When the reaction Al-N + H2 → Al-H + H-N of one molecule with one Al-N bond in AlN glass (at one 1.79 Å bond selected for low product energy, attacked Al coordinated by 4 N, leaving N by 3 Al, Al–N–Al angles of 107° and 136° to the breaking bond) is calculated with r2SCAN+rVV10 (remark: not checked against measurements; a learned potential made the glass; the search is unsure in glasses with a metal), the energy of the molecule beside the bond before it reacts (relative to the free gas and the empty glass) is 1.23 eV.

We ran rev-vdW-DF2 on r2SCAN+rVV10 geometries on the reaction Si-O + H2O → Si-OH + H-O of one molecule with one Si-O bond in Si₄₀O₇₀ model of amorphous SiOₓ with x = 1.75 (representative scissile bond of 1.63 Å, attacked Si center 4-fold coordinated by O, departing O 2-fold by Si with a bond angle of 139°) (remark: not checked against measurements; the glass is a bond-switching model) and found that its energy of the molecule beside the bond before it reacts (relative to the free gas and the empty glass) is -0.53 eV.

We ran r2SCAN+rVV10 on the reaction Si-O + NH3 → Si-NH2 + H-O of one molecule with one Si-O bond in low-k organosilicate glass (SiCOH) with a 1:3 CH3:Si ratio (Si₃₀C₁₀O₅₅H₃₀ supercell) (representative scissile bond of 1.61 Å, attacked Si center 4-fold coordinated by O, departing O 2-fold by Si with a bond angle of 132°) (remark: not checked against measurements; the glass is a bond-switching model) and found that its energy of the molecule beside the bond before it reacts (relative to the free gas and the empty glass) is -0.36 eV.

We ran PBE0-D3(BJ) on r2SCAN+rVV10 geometries on the reaction Si-O + H2O → Si-OH + H-O of one molecule with one Si-O bond in Si₄O₅N₂ glass (attack on Si bonded to 2 O and 2 N, cleaving one 1.65 Å bond to O that bridges 2 Si at 91°, site chosen for low TS energy) (remark: not checked against measurements; a learned potential made the glass) and found that its energy of the molecule beside the bond before it reacts (relative to the free gas and the empty glass) is -0.28 eV.